ωB97M-V//ωB97X-D3(BJ) gives the pre-reaction complex of the gas-phase ligand exchange IrCl3 + AlH(CH3)2 → IrHCl2 + Al(CH3)2Cl (total spin 1) (remark: not checked against measurements; strong spin-orbit coupling is left out) an enthalpy at 298 K relative to the separated reactants of -175.6 kJ/mol.
ωB97M-V//ωB97X-D3(BJ) gives the reactant complex of the gas-phase ligand exchange MoF5 + SiH3N(CH3)2 → Mo(N(CH3)2)F4 + SiH3F (doublet) (remark: not checked against measurements) an enthalpy at 298 K relative to the separated reactants of -129.3 kJ/mol.
PBE0-D3(BJ)//ωB97X-D3(BJ) gives the product complex of the gas-phase protolysis Al(CH3CH(CH3)O)(CH3)2 + CH3OH → Al(CH3O)(CH3)2 + CH3CH(CH3)OH (S = 0) (remark: not checked against measurements) an enthalpy at 298 K relative to the separated reactants of -86.2 kJ/mol.
PW6B95-D3(BJ)//ωB97X-D3(BJ) predicts that the reactant complex of the gas-phase ligand exchange Sc(CH3)Br2 + Al(CH3)3 → Sc(CH3)2Br + Al(CH3)2Br (singlet) (remark: not checked against measurements) has an enthalpy at 298 K relative to the separated reactants of -168.3 kJ/mol.
PW6B95-D3(BJ)//ωB97X-D3(BJ) gives the pre-reactive complex for the protonolysis reaction TiCl4 + CH3CH2OH → Ti(CH3CH2O)Cl3 + HCl in the gas phase (S = 0) (remark: not checked against measurements) an enthalpy at 298 K relative to the separated reactants of -49.1 kJ/mol.
ωB97M-V//ωB97X-D3(BJ) predicts that the pre-reaction complex for the gas-phase abstraction reaction Si(OCH3)4 + O → Si(OCH2)(OCH3)3 + OH (total spin 1) (remark: not checked against measurements) has an enthalpy at 298 K relative to the separated reactants of -8.4 kJ/mol.
r2SCAN-D4//ωB97X-D3(BJ) predicts that the pre-reaction complex of the gas-phase ligand exchange SnCl2 + SiH(CH3)3 → SnHCl + SiCl(CH3)3 (S = 0) (remark: not checked against measurements) has an enthalpy at 298 K relative to the separated reactants of -39.1 kJ/mol.
r2SCAN-D4//ωB97X-D3(BJ) predicts that the reactant complex of the gas-phase abstraction Ni(EtCp)2 + F → Ni(cyclo[C(CHCH3)CHCHCHCH])(EtCp) + HF (spin-1/2 state) (remark: not checked against measurements) has an enthalpy at 298 K relative to the separated reactants of -255.5 kJ/mol.
PW6B95-D3(BJ)//ωB97X-D3(BJ) gives the pre-reaction complex for the gas-phase abstraction reaction Nb(CH3)3Cl2 + O → Nb(CH2)(CH3)2Cl2 + OH (total spin 1) (remark: not checked against measurements) an enthalpy at 298 K relative to the separated reactants of -295.5 kJ/mol.
PBE0-D3(BJ)//ωB97X-D3(BJ) predicts that the pre-reaction complex of the gas-phase ligand exchange SiHCl2CH3 + Al(CH3)3 → SiCl2(CH3)2 + AlH(CH3)2 (S = 0) (remark: not checked against measurements) has an enthalpy at 298 K relative to the separated reactants of -27.8 kJ/mol.
PW6B95-D3(BJ)//ωB97X-D3(BJ) predicts that the entrance-channel complex for gas-phase formation of Ru(SiF3)F4 from RuF5 and SiF2 by insertion (on the quartet potential energy surface) (remark: not checked against measurements) has an enthalpy at 298 K relative to the separated reactants of -180.2 kJ/mol.
ωB97M-V//ωB97X-D3(BJ) gives the reactant complex of the gas-phase silylation MoBr4 + SiHCl3 → Mo(SiCl3)Br3 + HBr (triplet) (remark: not checked against measurements) an enthalpy at 298 K relative to the separated reactants of -8.8 kJ/mol.
PBE0-D3(BJ)//ωB97X-D3(BJ) predicts that the reactant complex of the gas-phase abstraction Pt(CH3)2(cod) + Br → Pt(CH2)(CH3)(cod) + HBr (doublet; cod: 1,5-cyclooctadiene) (remark: not checked against measurements) has an enthalpy at 298 K relative to the separated reactants of -106.2 kJ/mol.
ωB97M-V//ωB97X-D3(BJ) gives the reactant complex of the gas-phase ligand exchange Sb(N(CH3)2)3 + BH3 → SbH(N(CH3)2)2 + BH2N(CH3)2 (S = 0) (remark: not checked against measurements) an enthalpy at 298 K relative to the separated reactants of -156.7 kJ/mol.
PW6B95-D3(BJ)//ωB97X-D3(BJ) (ωB97X-V for some structures) gives the reactant complex of the gas-phase reaction Ru(cymene) + Si(OH)3(Si(OH)3) → Ru(Si(OH)3)2(cymene) (triplet; second reactant: a molecular model of an oxygen vacancy, which is an Si-Si bond; surface modeled: silica; cymene: p-cymene) (remark: not checked against measurements) an enthalpy at 298 K relative to the separated reactants of -92.9 kJ/mol.
ωB97M-V//ωB97X-D3(BJ) gives an intermediate of the gas-phase ligand exchange Si(OCH3)4 + SiH3N(CH3)2 → Si(N(CH3)2)(OCH3)3 + SiH3OCH3 (total spin 0, having both the existing and the new bonds) (remark: not checked against measurements) an enthalpy at 298 K relative to the separated reactants of 25.7 kJ/mol.
ωB97M-V//ωB97X-D3(BJ) predicts that the exit-channel complex of the gas-phase Ta(CH3O)5 + SiH4 → Ta(CH3O)4(SiH3) + CH3OH silylation (S = 0) (remark: not checked against measurements) has an enthalpy at 298 K relative to the separated reactants of 76.1 kJ/mol.
ωB97M-V//ωB97X-D3(BJ) predicts that the pre-reaction complex of the gas-phase protonolysis MoO2Br2 + CH3C(O)OH → MoO2(CH3C(O)O)Br + HBr (S = 0) (remark: not checked against measurements) has an enthalpy at 298 K relative to the separated reactants of -42.5 kJ/mol.
ωB97M-V//ωB97X-D3(BJ) gives the post-reaction complex for the gas-phase ligand metathesis SiH(OCH3)3 + AlH3 → SiH2(OCH3)2 + AlH2(CH3O) (S = 0) (remark: not checked against measurements) an enthalpy at 298 K relative to the separated reactants of -124.5 kJ/mol.
PBE0-D3(BJ)//ωB97X-D3(BJ) gives the reactant complex of the gas-phase ligand exchange Hf(CH3)3Cl + Al(CH3)3 → Hf(CH3)4 + Al(CH3)2Cl (singlet) (remark: not checked against measurements) an enthalpy at 298 K relative to the separated reactants of -72.5 kJ/mol.
ωB97M-V//ωB97X-D3(BJ) gives the pre-reactive complex for the oxidative addition reaction RhCl(CO) + Cl2 → RhCl3(CO) in the gas phase (total spin 1) (remark: not checked against measurements) an enthalpy at 298 K relative to the separated reactants of -29.7 kJ/mol.
ωB97M-V//ωB97X-D3(BJ) gives the reactant complex of the gas-phase protolysis Ru(Me-amd)2(CO)2 + CH3CH(CH3)OH → Ru(CH3CH(CH3)O)(Me-amd)(CO)2 + HMe-amd (singlet; HMe-amd: N,N'-dimethylacetamidine, Me-amd: N,N'-dimethylacetamidinate) (remark: not checked against measurements) an enthalpy at 298 K relative to the separated reactants of -32.6 kJ/mol.
r2SCAN-D4//ωB97X-D3(BJ) predicts that the reactant complex of the gas-phase abstraction CrO2Cl2 + CH3 → CrO2Cl + CH3Cl (doublet) (remark: not checked against measurements) has an enthalpy at 298 K relative to the separated reactants of -2.2 kJ/mol.
ωB97M-V//ωB97X-D3(BJ) predicts that the reactant complex of the gas-phase abstraction Ir(Me-amd)(CO)2 + NH2 → Ir(CH3NC(CH2)NCH3)(CO)2 + NH3 (doublet; Me-amd: N,N'-dimethylacetamidinate) (remark: not checked against measurements) has an enthalpy at 298 K relative to the separated reactants of -18.6 kJ/mol.
ωB97M-V//ωB97X-D3(BJ) gives the reactant complex of the gas-phase oxidative addition RhCp(CO) + H2S → RhHCp(SH)(CO) (S = 0) (remark: not checked against measurements) an enthalpy at 298 K relative to the separated reactants of -125.3 kJ/mol.
PBE0-D3(BJ)//ωB97X-D3(BJ) predicts that the reactant complex of the gas-phase ligand exchange Ru(acac)2(CO)2 + AlH3 → RuH(acac)(CO)2 + AlH2(acac) (singlet; acac: acetylacetonate) (remark: not checked against measurements) has an enthalpy at 298 K relative to the separated reactants of -97.1 kJ/mol.
ωB97M-V//ωB97X-D3(BJ) gives the product complex of the gas-phase ligand exchange Al(CH3)2Cl + Al(N(CH3)2)3 → Al(N(CH3)2)(CH3)Cl + Al(N(CH3)2)2(CH3) (singlet) (remark: not checked against measurements) an enthalpy at 298 K relative to the separated reactants of -252.9 kJ/mol.
PBE0-D3(BJ)//ωB97X-D3(BJ) predicts that the reactant complex (RC) for the addition reaction WO2Cl2 + HCOOH → WO(HCOO)(OH)Cl2 in the gas phase (S = 0) (remark: not checked against measurements) has an enthalpy at 298 K relative to the separated reactants of -61.4 kJ/mol.
PW6B95-D3(BJ)//ωB97X-D3(BJ) gives the reactant complex of the gas-phase oxidative addition Ir(Me-amd)(CO)2 + H2O → IrH(Me-amd)(OH)(CO)2 (singlet; Me-amd: N,N'-dimethylacetamidinate) (remark: not checked against measurements) an enthalpy at 298 K relative to the separated reactants of -21.9 kJ/mol.
r2SCAN-D4//ωB97X-D3(BJ) gives an intermediate of the gas-phase abstraction MoO2Br2 + GeH3 → MoO2Br + GeH3Br (doublet, with both the old and the new bonds, off the path) (remark: not checked against measurements) an enthalpy at 298 K relative to the separated reactants of -31.4 kJ/mol.
ωB97M-V//ωB97X-D3(BJ) predicts that the reactant complex of the gas-phase reaction MoH2Cp2 + Si(NH2)(OSiH3)3 → MoH(NHSi(OSiH3)3)Cp2 + H2 (singlet; second reactant: a molecular model of an amino group on oxide; surface modeled: silicon oxynitride) (remark: not checked against measurements) has an enthalpy at 298 K relative to the separated reactants of -40.5 kJ/mol.
ωB97M-V//ωB97X-D3(BJ) gives the reactant complex of the gas-phase ligand exchange AlH(CH3)2 + Al(N(CH3)2)3 → Al(N(CH3)2)(CH3)2 + AlH(N(CH3)2)2 (S = 0) (remark: not checked against measurements) an enthalpy at 298 K relative to the separated reactants of -145.6 kJ/mol.